First-principles data

formula, system, method, remark, result
NaCl-type GaN with 33.3% Ca and 16.7% Ta substitution on the cation sublattice, "stress-free, one quasi-random Ga24Ca16Ta8N48 cell", PBEsol, not checked against measurements, lattice constant a 4.555 Å
perovskite (SrTiO3)_4 cell with 1 O missing and In occupying 2 of the Ti positions, "lowest arrangement found, stress-free, space group Cm, pseudocubic axes a ≤ b ≤ c", LDA, not checked against measurements, lattice constant a 3.931 Å; lattice constant b 4.010 Å; lattice constant c 4.017 Å; volume per formula unit 63.30 Å³; mean bond angle at the anions that join octahedra 157.8 degrees; largest deviation of a cell angle from 90° 2.0 degrees